{"compound": "calcium magnesium nitride", "space_group": "P-3m1", "method": "GGA-PBE", "net magnetization [μB/atom]": 0.00}
{"compound": "RbKCoO3", "space_group": "Ama2", "method": "r2SCAN+U", "theoretical E_g^dir [eV]": 1.86}
{"compound": "Na5Au13", "space_group": "R3m", "method": "r2SCAN meta-GGA", "mean atomic volume [Å^3/atom]": 20.5}
{"compound": "Y4Co4Ga", "space_group": "C2/m", "method": "r2SCAN meta-GGA", "remark": "the magnetic order is undecided", "net magnetization [μB/atom]": 0.37}
{"compound": "Ca4OCl6", "space_group": "P6_3mc", "method": "r2SCAN meta-GGA", "mean atomic volume [Å^3/atom]": 22.1}
{"compound": "CaMn6O10", "space_group": "C2", "method": "PBE+U", "theoretical E_g^dir [eV]": 0.91}
{"compound": "Ba3P14", "space_group": "R32", "method": "r2SCAN+rVV10", "net magnetization [μB/atom]": 0.00}
{"compound": "Fe2VO5", "space_group": "Cmc2_1", "method": "r2SCAN+U", "net magnetization [μB/atom]": 0.00}
{"compound": "gadolinium oxide hydroxide", "space_group": "P6_3mc", "method": "r2SCAN+rVV10", "maximum magnetic moment on an individual atom [μB]": 6.86, "spontaneous magnetization [T]": 0.00, "FM stabilisation energy against the most favourable competing order [meV per magnetic atom]": -1.4}
{"compound": "NaTl3VCl6", "space_group": "R-3m", "method": "r2SCAN+U", "ΔH_f [eV/atom]": -1.42}
{"compound": "CaVSiO5", "space_group": "Cc", "method": "r2SCAN meta-GGA", "crystallographic density D_x [g cm⁻³]": 3.66, "formation energy with respect to competing phases [meV atom⁻¹]": -12, "cohesive energy [eV/atom]": 6.26}
{"compound": "B4CN4", "space_group": "Cm", "method": "GGA-PBE", "ΔH_f [eV/atom]": -1.00}
{"compound": "RbLi4NbO5", "space_group": "P-1", "method": "r2SCAN meta-GGA", "formation energy with respect to competing phases [meV atom⁻¹]": -9}
{"compound": "Ta4WB4", "space_group": "Immm", "method": "GGA-PBE", "net magnetization [μB/atom]": 0.00}
{"compound": "U5P2S3", "space_group": "R-3m", "method": "r2SCAN meta-GGA", "net magnetization [μB/atom]": 1.31}
{"compound": "Cs2PdBi2", "space_group": "Cmcm", "method": "HSE06 hybrid DFT", "theoretical E_g^dir [eV]": 1.30}
{"compound": "NiIrB", "space_group": "Fdd2", "method": "r2SCAN meta-GGA", "theoretical electronic band gap [eV]": 0.00}
{"compound": "Ta2Be2C3", "space_group": "P6_3/mmc", "method": "r2SCAN meta-GGA", "theoretical electronic band gap [eV]": 0.00}
{"compound": "rhodium monogermanide", "space_group": "P6_3/mmc", "method": "r2SCAN meta-GGA", "shear modulus of elasticity [GPa]": 57, "Young's modulus E [GPa]": 154}
{"compound": "V4O3F2", "space_group": "P-3m1", "method": "r2SCAN+U+rVV10", "maximum magnetic moment on an individual atom [μB]": 2.19, "spontaneous magnetization [T]": 0.00, "FM stabilisation energy against the most favourable competing order [meV per magnetic atom]": -271}
{"compound": "NaTaNi2Sb2", "space_group": "I-42d", "method": "HSE06 hybrid DFT", "theoretical E_g^dir [eV]": 0.91}
{"compound": "YbScAs", "space_group": "P-62m", "method": "r2SCAN meta-GGA", "mean atomic volume [Å^3/atom]": 22.2}
{"compound": "Li2Zr3Ge3", "space_group": "P63/mcm", "system": "no spin", "method": "r2SCAN meta-GGA", "crystallographic density D_x [g cm⁻³]": 5.63, "cohesive energy [eV/atom]": 4.61, "density of states at the Fermi energy [per eV per atom]": 0.21}
{"compound": "Ba2Si5N8", "space_group": "R3m", "method": "the learned potential PET-MAD, at its own relaxed structure and not DFT's", "volume V after geometry optimisation with a machine-learned force field [Å^3/atom]": 13.33, "E_f (MLIP energies, MLIP-relaxed geometries) [eV/atom]": -1.303, "energy relative to competing phases from a machine-learning potential at its own optimized geometries [meV atom⁻¹]": 71}